compound	case	theory	remark	⁷¹Ga quadrupolar coupling constant C_Q [MHz]
a-InGaO (In:Ga = 1:5)	Ga atom (bonded to 4 O; 3.62 Å from the defect) at an O vacancy (charge +2; the missing O was bonded to 3 Ga; nearest metals Ga at 2.0 Å, Ga at 2.0 Å, Ga at 2.3 Å, Ga at 2.8 Å and Ga at 3.0 Å)	LAK on r2SCAN geometries	such values missed their lab check; a learned potential made the glass	17.6